{"formula": "wurtzite AlN", "sg": "P63mc", "case": "C on N's site next to Ga on Al's site, charge +1, spin 1, about C1 symmetry, nucleus: Al with 3 N at 1.85 to 1.86 Å and 1 C at 2.09 Å, 2.09 Å from the atom with the most spin", "xc": "DD-PBE0 on HSE06 geometries", "²⁷Al nuclear quadrupole coupling constant (NQCC) [MHz]": 14.2, "spin density integrated over the atom's Voronoi cell [electrons]": 0.075}